Simulation summary

reaction MoHCp(CO)3* → MoHCp(CO)2* + CO* on Mo(110) precovered with 9.1 NH per nm², simulation cell of 1.75 nm² in the surface plane | harmonic transition-state theory on rev-vdW-DF2 (remark: this method missed its lab check on clean surfaces' barriers; an adsorbed state may be short-lived; it may split as it lands; the layer has a lower arrangement that the search missed; may be too fast, as any rise to the separated fragments isn't counted) | log10 of the forward rate constant in s⁻¹ at 200 °C 10.0 | log10 of the forward rate constant in s⁻¹ at 300 °C 10.6 | log10 of the forward rate constant in s⁻¹ at 400 °C 11.0
slab model of the antipolar orthorhombic Pbca HfO<sub>2</sub> (100) surface (free-standing, 6 cation layers), indexed with a = 10.0 Å, b = 5.2 Å, c = 5.0 Å, no adsorbates | PBEsol on r²SCAN+rVV10 geometries (remark: not checked against measurements; it may have no barrier to the lower form; only metastable) | surface energy σ (mean of both faces) 1.95 J m⁻² | relative energy with the bulk monoclinic (P21/c) phase set to zero 575.3 meV per cation | abs(E<sub>vac</sub>(top face) − E<sub>vac</sub>(bottom face)) 0.00 eV